Calculated properties

We ran r²SCAN on the (10-12) surface of Ti2NbC3 [P-3m1] and found that its WF is 3.93 eV. When a Sc4Zr2Tc3Al3(0001) slab [P-3m1, #164] is calculated with r²SCAN, the WF is 3.61 eV. When a TiTa2Re2(001) slab [I4/mmm, #139] is calculated with GGA-PBEsol, the WF is 4.24 eV. We ran r²SCAN on the (131) surface of Zr6N5 [C2/m] and found that its WF is 2.59 eV.